Compound; Symmetry; Theory; ΔE_f [eV per atom]
U-Rh-Zn compound URh₂Zn₂₀; Fd3̄m; r2SCAN; -0.21
Rb₆SeI₂Cl₂; C2/m; r²SCAN+rVV10; -1.73
CeYS₂ (cerium yttrium sulfide); R3̄m; r2SCAN; -2.32
CuAuSe3S; P21/m; r2SCAN; -0.10
C₆H₆ClO₂PSn; P1̄; r²SCAN+rVV10; -0.49
BaLaScO₄ (barium lanthanum scandium oxide); I4mm; r2SCAN; -3.51
Ca₃Y₅S₈ (calcium yttrium sulfide); R3̄m; r2SCAN; -2.32
Ca-Pd-In compound Ca₅PdIn₄; P4/mmm; r2SCAN; -0.58